| Formula | Method | Remark | Adatom–Cu bond length (shortest) at the lowest-barrier diffusion transition state [Å] | Height above the topmost atom of the clean surface at the saddle point of the lowest-barrier hop [Å] | q$_{Bader}$(TS), lowest-barrier hop [e] | Magnitude of the adatom's Hirshfeld magnetic moment (spin only) at the easiest hop's transition state [Bohr magnetons] |
|---|---|---|---|---|---|---|
| single Ru adatom on Cu(100) with Ge in a quarter of its top layer | r2SCAN+rVV10 | functionals disagree on its spin; the added element's arrangement is assumed | 2.35 | 1.56 | 0.09 | 2.21 |